Crystal  System  Method  Remark  Reaction enthalpy at 298 K [eV]
reaction RuCl2(CO)3(g) + 3 N2O(g) → Ru(s) + 3 CO2(g) + Cl2(g) + 3 N2(g)  -  CCSD(T) with measured sublimation enthalpies  -  -8.45
reaction Rh(acac)(CO)2(g) + 6 HCOOH(g) → Rh(s) + 13 CO(g) + 13/2 H2(g) + 3 H2O(g)  acac: acetylacetonate  ωB97M-V with measured sublimation enthalpies  this method missed its lab check  8.04
reaction Ir(acac)(CO)2(g) + 12 N2O(g) → Ir(s) + 7 CO2(g) + 3/2 H2(g) + 12 N2(g) + 2 H2O(g)  acac: acetylacetonate  CCSD(T) with measured sublimation enthalpies  -  -37.10
reaction MoBr4(g) + 1/2 Si2H6(g) → Mo(s) + SiBr4(g) + 3/2 H2(g)  -  ωB97M(2) with measured sublimation enthalpies  the same calculation in ωB97M-V missed its lab check  -2.95
overall reaction Mo(C6H6)2(g) + 4 Si2Cl6(g) = MoSi2(s) + 2 C6H6(g) + 6 SiCl4(g)  -  ωB97M(2) with measured sublimation enthalpies and rev-vdW-DF2's formation energy of the solid  the same calculation in ωB97M-V missed its lab check  -3.61
reaction Ru(dmbd)(CO)3(g) + 6 Al(C2H5)3(g) → RuAl6(s) + dmbd(g) + 9 C2H4(g) + 9 C2H6(g) + 3 CO(g)  dmbd: 2,3-dimethylbutadiene  ωB97M(2) with measured sublimation enthalpies and rev-vdW-DF2's formation energy of the solid  the same calculation in ωB97M-V missed its lab check  1.66